DFT results

Calculations on delta-TiN with MS2 yield a D(E) averaged from about 0.2 eV below to about 0.2 eV above E_F of 0.406 states/eV per atom and a mean magnitude of the group velocity on the Fermi surface of 7.385 10⁵ m/s. Calculations on a (001)-oriented surface of rock-salt InN (16.3 Å film) with PBE yield a D(E) averaged from about 0.2 eV below to about 0.2 eV above E_F of 0.044 states/eV per atom. Calculations on a (110)-oriented surface of B2 SiRu (10.3 Å film) with r2SCAN yield a D(E) averaged from about 0.2 eV below to about 0.2 eV above E_F of 0.299 states/eV per atom. Calculations on a (101)-oriented surface of B11 TiCu (8.3 Å film) with r2SCAN yield a D(E) averaged from about 0.2 eV below to about 0.2 eV above E_F of 0.895 states/eV per atom.